crystal & space group & system & method & remark & E$_{form}$ [eV] \\
\hline
tetragonal Sc$_{2}$HfPd$_{9}$ & P4/mmm & neutral Pd vacancy (site 3 of 4), 24-atom cell, from the pure elements & GGA-PBEsol & - & 2.09 \\
hexagonal VMoIr$_{6}$ & P-6m2 & neutral Ir vacancy (site 2 of 2), 24-atom cell, from the pure elements & GGA-PBEsol & - & 2.96 \\
tetragonal CoCuIn$_{2}$ & P4/mmm & neutral antisite In on the Co sublattice, 32-atom cell, from the pure elements & PET-OMat-S (machine-learned potential) & doubtful: it relaxed to a cell whose proportions differ from the given one's by over 8% & 1.59 \\
Al3N2As & P3m1 & neutral N vacancy (site 3 of 4), 36-atom cell, from the pure elements & r²SCAN & - & 5.42 \\
tetragonal Ca$_{3}$Mg$_{4}$La & P4/mmm & neutral Ca interstitial, 32-atom cell, from the pure elements & HSE & doubtful: it includes the strain energy of another functional's geometry & 2.33 \\
Mg14AgIn & P4/mmm & neutral N interstitial, 32-atom cell, from the pure elements & r²SCAN+SOC & doubtful: it includes the strain energy of another functional's geometry & -1.54 \\
Al7P2As5 & Cm & neutral As vacancy (site 3 of 5), 42-atom cell, from the pure elements & SevenNet-l3i5+D3(BJ) (machine-learned potential) & - & 3.51 \\
tetragonal Mg$_{2}$SiTe$_{4}$ & I-42m & neutral antisite Si on the Te sublattice, 56-atom cell, from the pure elements & GGA-PBEsol & - & 2.46 \\
rhombohedral Cd$_{7}$S$_{4}$Se$_{3}$ & R3m & neutral Se vacancy (site 3 of 3), 42-atom cell, from the pure elements & GGA-PBEsol & - & 2.57 \\
triclinic MgPb$_{3}$Sn$_{2}$Te$_{6}$ & P-1 & neutral antisite Sn on the Te sublattice (next to 2 Mg, 3 Pb and 1 Sn), 36-atom cell, from the pure elements & AM05 & doubtful: it includes the strain energy of another functional's geometry & 2.16 \\
cubic Cu$_{3}$AsS$_{4}$ & P-43m & neutral Cu vacancy, 32-atom cell, from the pure elements & HSE & doubtful: it includes the strain energy of another functional's geometry & 0.86 \\
cubic ScNbRuRh & F-43m & neutral antisite Sc on the Ru sublattice, 32-atom cell, from the pure elements & r²SCAN & - & 1.87 \\
Mo4C3Si & Pmm2 & neutral Si-on-C antisite (site 3 of 3), 32-atom cell, from the pure elements & r²SCAN+SOC & doubtful: it includes the strain energy of another functional's geometry & 0.54 \\
trigonal CsCu$_{3}$S$_{2}$ & P-3m1 & neutral S vacancy, 36-atom cell, from the pure elements & GGA-PBEsol & - & 3.06 \\
rhombohedral Ca$_{2}$Mg$_{3}$Ga & R-3m & neutral antisite Ga on the Mg sublattice, 24-atom cell, from the pure elements & MACE-MPA-0 (machine-learned potential) & - & -0.60 \\
tetragonal Na$_{5}$CuO$_{2}$Te & P4/mmm & neutral Na vacancy (14-fold site), 36-atom cell, from the pure elements & r²SCAN+D4 & - & 2.65 \\
tetragonal SrMg$_{2}$Rh$_{2}$ & P4/mbm & neutral Sr vacancy, 30-atom cell, from the pure elements & rev-vdW-DF2 & doubtful: it includes the strain energy of another functional's geometry & 0.92 \\
ScTi2Al4 & I4/mmm & neutral H interstitial, 28-atom cell, from the pure elements & vdW-DF2 & doubtful: it includes the strain energy of another functional's geometry & -0.22 \\
orthorhombic ordered YGa$_{0.75}$Al$_{0.25}$ & Pmm2 & neutral antisite Al on the Y sublattice (next to 2 Al and 5 Ga), 32-atom cell, from the pure elements & r²SCAN & - & 1.91 \\
monoclinic Li$_{3}$Ba$_{2}$NbN$_{4}$ & C2/c & neutral Nb vacancy, 60-atom cell, from the pure elements & GGA-PBEsol & doubtful: a label or description may not fit the structure that was computed & 11.10 \\
tetragonal MnAu$_{12}$Ag$_{3}$ & P4/mmm & neutral Au vacancy (site 2 of 5), 32-atom cell, from the pure elements & r²SCAN & - & 0.68 \\
tetragonal NiSi$_{2}$ & I4/mmm & neutral Ni vacancy, under -0.75% of biaxial strain in the (001) plane, 24-atom cell, Ni-rich & LDA & doubtful: it includes the strain energy of another functional's geometry & 2.57 \\
trigonal Sc$_{3}$Au$_{2}$CuZn$_{3}$ & P31m & neutral antisite Sc on the Au sublattice, 27-atom cell, from the pure elements & GGA-PBEsol & - & 2.79 \\
hexagonal ordered W$_{0.25}$Mo$_{0.75}$Ru$_{3}$ & P-6m2 & neutral antisite Mo on the Ru sublattice (next to 3 Mo, 8 Ru and 1 W), 48-atom cell, from the pure elements & r²SCAN+D3(BJ)-ATM+SOC & doubtful: it includes the strain energy of another functional's geometry & 0.55 \\
LiHSe & Cc & neutral Se interstitial, 72-atom cell, from the pure elements & r²SCAN+rVV10 & doubtful: it includes the strain energy of another functional's geometry & 0.81 \\
trigonal Mg$_{6}$RhIn$_{2}$ & P31m & neutral antisite Rh on the In sublattice, 54-atom cell, from the pure elements & vdW-DF2 & doubtful: it includes the strain energy of another functional's geometry & -1.41 \\
Fe14CoGe & Cmmm & neutral Fe vacancy (site 3 of 6), 32-atom cell, from the pure elements & r²SCAN & - & 2.34 \\
triclinic V$_{5}$O$_{12}$ & P1 & neutral interstitial Li atom, 34-atom cell, O-rich & r²SCAN & - & -3.53 \\
tetragonal TaMoIr$_{2}$ & P4/mmm & neutral Ir vacancy, 32-atom cell, from the pure elements & vdW-DF2 & - & 2.95 \\
tetragonal FeRhNi$_{6}$ & P4/mmm & neutral Fe vacancy, 32-atom cell, from the pure elements & r²SCAN+rVV10 & doubtful: it includes the strain energy of another functional's geometry & 2.05 \\
trigonal InCdTiCl$_{6}$ & P312 & neutral Cl vacancy, 27-atom cell, from the pure elements & HSE & doubtful: it includes the strain energy of another functional's geometry & 3.05 \\
VPd14Ga & P4/mmm & neutral V-on-Pd antisite (site 5 of 5), 32-atom cell, from the pure elements & r²SCAN+rVV10 & doubtful: it includes the strain energy of another functional's geometry & -0.92 \\